Computed values

## trigonal Ta3TeI4Br3 [P3m1, No. 156]
r2SCAN+rVV10 results
shortest Ta–Br distance: 2.57 Å
shortest Ta–Te distance: 2.70 Å
shortest Ta–I distance: 2.88 Å

## monoclinic ScPtGaGe [C2/m, No. 12]
r2SCAN results
intraband plasma frequency: 3.79 eV
root mean square (RMS) electron velocity on the Fermi surface: 4.72 ×10⁵ m/s
ρ·λ: 18.9 ×10⁻¹⁶ Ω m²
smallest principal plasma frequency: 3.24 eV
maximum Drude plasma frequency: 4.37 eV
resistivity–mean free path product along the best axis: 12.9 ×10⁻¹⁶ Ω m²

## PrCoGe3 [I4mm]
r2SCAN results
Pr 5d projected DOS at the Fermi level (states/eV per Pr atom): 0.25
Co 3d projected DOS at the Fermi level (states/eV per Co atom): 0.60
Ge 4s projected DOS at the Fermi level (states/eV per Ge atom): 0.045
Ge 4p projected DOS at the Fermi level (states/eV per Ge atom): 0.21

## orthorhombic Gd3Zn11 [Immm, No. 71]
r2SCAN results
avg. Bader charge (Gd): 1.46 e
avg. Bader charge (Zn): -0.40 e

## cubic Er3Ni6Ga2 [Im-3m, No. 229]
r2SCAN results
L* value: 85
a* coordinate in CIELAB color space: -2
yellowness (b*): 11
metric chroma C*ab: 11

## orthorhombic Zr3NiPt2ZnIn2 [Amm2, No. 38]
r2SCAN results
electronic density of states at the Fermi level N(EF): 0.30 per eV per atom

## rhombohedral Rb2PbU3O12 [R-3m, No. 166]
r2SCAN results
Bader volume averaged over Rb sites: 33.2 Å³
Bader volume averaged over Pb sites: 13.9 Å³
Bader volume averaged over U sites: 14.3 Å³
Bader volume averaged over O sites: 17.7 Å³

## cubic Er4Sb3 [I-43d, No. 220]
r2SCAN+rVV10 results
second-order elastic constant C11: 139 GPa
second-order elastic constant C12: 46.5 GPa
second-order elastic constant C44: 29.8 GPa

## orthorhombic Gd2YMg3Rh2Pd [Amm2, No. 38]
r2SCAN results
magnetic moment: 0.0 μB per atom

## Ba2Pb2YCu3O8 [P2221]
r2SCAN+U results
Bader volume averaged over Ba sites: 22.4 Å³
Bader volume averaged over Pb sites: 23.4 Å³
Bader volume averaged over Y sites: 11.9 Å³
Bader volume averaged over Cu sites: 12.1 Å³
Bader volume averaged over O sites: 13.2 Å³

## monoclinic Sc8OsAg2 [C2/m, No. 12]
r2SCAN results
L* value: 74
a* coordinate in CIELAB color space: -1
yellowness (b*): 1
metric chroma C*ab: 1

## monoclinic Rb2UAs2S6 [C2/m, No. 12]
r2SCAN+rVV10 results
splitting of the top two valence bands: 0.30 eV

## monoclinic K2BiSbS4 [P2/m, No. 10]
r2SCAN+rVV10 results
normalized first moment of the occupied Sb 5s projected density of states about the VBM: -7.61 eV
Sb 5p orbital occupancy per atom: 2.2
S 3p orbital occupancy per atom: 4.9
normalized first moment of the occupied S 3p projected density of states about the VBM: -2.17 eV

## monoclinic Ba3CuPtO6 [C2/c, No. 15]
r2SCAN results
pressure coefficient of the band gap dE_g/dP: 0.1 meV/GPa
computed dE_g/d ln V: -0.01 eV
computed volume deformation potential of the minimum direct band gap: -0.33 eV
d ln μ/d ln V of the magnetic moment μ: 0.13
incompressibility K: 98.6 GPa

## cubic NaTl2GaF6 [Fm-3m, No. 225]
r2SCAN results
electron effective mass m*: 0.51 m₀

## trigonal Cs3NaW2O8 [P-3m1, No. 164]
r2SCAN results
sodium electric field gradient (Vzz): -0.37 ×10²¹ V/m²
ηQ(Na): 0.00
Na quadrupolar coupling constant CQ (absolute value): 0.935 MHz
highest pure quadrupole resonance frequency of sodium: 0.468 MHz
tungsten electric field gradient (Vzz): -5.62 ×10²¹ V/m²
ηQ(W): 0.00

## Ta5Nb [Cmmm]
r2SCAN results
Bader volume averaged over Ta sites: 18.3 Å³
Bader volume averaged over Nb sites: 17.0 Å³

## tetragonal MnAu4Zn5 [P4/mmm, No. 123]
r2SCAN results
d ln μ/d ln V of the magnetic moment μ: 0.50
incompressibility K: 123 GPa

## tetragonal Ta2MoGa [P4/mmm, No. 123]
r2SCAN results
Ga 4p orbital occupancy per atom: 2.4
normalized first moment of the occupied Ga 4p projected density of states about EF: -3.39 eV

## cubic SrAg3Ti4O12 [Im-3, No. 204]
r2SCAN results
Ag 4d orbital occupancy per atom: 9.4
normalized first moment of the occupied Ag 4d projected density of states about the VBM: -3.29 eV
Ti 3d orbital occupancy per atom: 1.9
normalized first moment of the occupied Ti 3d projected density of states about the VBM: -4.04 eV
O 2p orbital occupancy per atom: 5.0
normalized first moment of the occupied O 2p projected density of states about the VBM: -3.23 eV

## monoclinic Ca4NpN4 [C2/m, No. 12], 237Np Mössbauer effect
r2SCAN results
δIS (Np, rel. to NpAl2): -37 mm/s

## In2Ru2O7 [Fd-3m]
r2SCAN shifted to the HSE06 gap results
direct absorption coefficient at 589 nm: 9.6 per μm
limiting efficiency of a 0.5-micrometre-thick solar cell based on the direct absorption spectrum: 19.4 %

## SrCu5Ge2 [Immm]
r2SCAN results
λ at the reflectance dip: 390 nm
reflectivity at the dip: 36 %

## RbTl2InCl4 [P2/m]
r2SCAN+rVV10 results
In quadrupolar coupling constant CQ (absolute value): 4.57 MHz
highest pure quadrupole resonance frequency of indium: 0.746 MHz

## orthorhombic RhPd3Si2 [Pmc21, No. 26]
r2SCAN results
L* value: 76
a* coordinate in CIELAB color space: -1
yellowness (b*): 3
metric chroma C*ab: 3

## Y4MgAgAl2 [R-3m]
r2SCAN results
interband ε2 at 0.5 eV: 23
interband ε2 at 0.75 eV: 30
interband ε2 at 1 eV: 22
interband ε2 at 1.25 eV: 27
interband ε2 at 1.5 eV: 28
interband ε2 at 2 eV: 20

## triclinic CeS2Cl5 [P1, No. 1]
r2SCAN+rVV10 results
saturation magnetic polarisation Js: 0.052 T

## Na5WO6 [C2/m]
r2SCAN results
Bader volume averaged over Na sites: 8.0 Å³
Bader volume averaged over W sites: 8.7 Å³
Bader volume averaged over O sites: 16.1 Å³

## orthorhombic Ta2Nb3W [Cmmm, No. 65]
r2SCAN results
interband ε2 at 0.5 eV: 55
interband ε2 at 0.75 eV: 20
interband ε2 at 1 eV: 11
interband ε2 at 1.25 eV: 10
interband ε2 at 1.5 eV: 12
interband ε2 at 2 eV: 17

## tetragonal ScTi2AlC [P4/mmm, No. 123]
r2SCAN results
reflectivity (450 nm): 52 %
reflectivity (550 nm): 50 %
reflectivity (633 nm): 50 %
reflectivity (650 nm): 50 %

## HfTaMo [Imma]
r2SCAN results
nearest-neighbour spacing d(Mo–Mo): 2.65 Å
shortest Ta–Mo distance: 2.71 Å
shortest Hf–Mo distance: 3.14 Å

## cubic TiMo3N4 [Pm-3m, No. 221]
HSE06 results
computed E_gap: 0.0 eV